| Crystal | Symmetry | Case | Method | Remark | Formation energy [eV] |
|---|---|---|---|---|---|
| ordered ZnTe0.25Se0.75 | R3m | neutral vacancy on the Se sublattice (site 2 of 3), 32 atoms per supercell, pure elements as reference | MACE-MPA-0 (machine-learned potential) | - | 3.48 |
| AlB2N3 | Cm | neutral vacancy on the N sublattice (next to 2 B), 30 atoms per supercell, pure elements as reference | PBE | - | 5.14 |
| hafnium germanide Hf2Ge | I4/mcm | neutral vacancy on the Ge sublattice, 24-atom cell, Hf-rich growth conditions | revPBE | doubtful: it includes the strain energy of another functional's geometry | 0.97 |
| bismuth selenochloride (BiSeCl) | Pnma | neutral vacancy on the Se sublattice, 24 atoms per supercell, pure elements as reference | PBEsol | - | 1.39 |
| Pt5Rh3 intermetallic | I4/mmm | neutral vacancy on the Pt sublattice (next to 8 Pt and 4 Rh), 32-atom cell, Pt-rich growth conditions | r²SCAN | - | 0.90 |
| Sc3In2N5 | C2/m | neutral Sc-on-In antisite, 30-atom cell, from the pure elements | PBE | - | -4.50 |
| strontium silver silicide SrAg2Si2 | I4/mmm | neutral interstitial Si, 25 atoms per supercell, pure elements as reference | PBEsol | - | 2.70 |
| pyrite-type germanium dioxide | - | neutral vacancy on the Ge sublattice, 24-atom cell, O-rich growth conditions | SevenNet-0 (machine-learned potential) | - | 5.21 |
| zirconium ditelluride (ZrTe2) | P-3m1 | neutral vacancy on the Te sublattice, 27-atom cell, Zr-rich growth conditions | PBEsol | doubtful: it includes the strain energy of another functional's geometry | 1.46 |
| Li8TiO6 | P63cm | neutral O vacancy (next to 4 Li and 1 Ti), 30-atom cell, from the pure elements | SevenNet-l3i5+D3(BJ) (machine-learned potential) | - | 6.98 |
| L12 Ni3Fe | Pm-3m | neutral Ni-on-Fe antisite, 32-atom cell, Ni-rich | PET-OMat-S (machine-learned potential) | - | 0.04 |
| Si7C | P-43m | neutral Si vacancy (next to 1 C), 32-atom cell, Si-rich | PBE | - | 2.16 |
| niobium rhenium silicide NbReSi4 | C2/m | neutral Re-on-Nb antisite, 36 atoms per supercell, pure elements as reference | PET-OMAD-S (machine-learned potential) | - | 0.91 |
| Ta2NbAl9 intermetallic | C2/m | neutral vacancy on the Al sublattice (site 2 of 4), 24 atoms per supercell, pure elements as reference | PBE | doubtful: it includes the strain energy of another functional's geometry | 2.53 |
| indium gallium aluminum nitride In3Ga2Al3N8 | P3m1 | neutral vacancy on the N sublattice (next to 1 Ga and 3 In), 48 atoms per supercell, pure elements as reference | PET-OMat-S (machine-learned potential) | - | 0.72 |
| iridium platinum nickel silicide Ir2PtNiSi4 | Pm | neutral vacancy on the Si sublattice (site 3 of 4), 32 atoms per supercell, pure elements as reference | r²SCAN | doubtful: it includes the strain energy of another functional's geometry | 3.00 |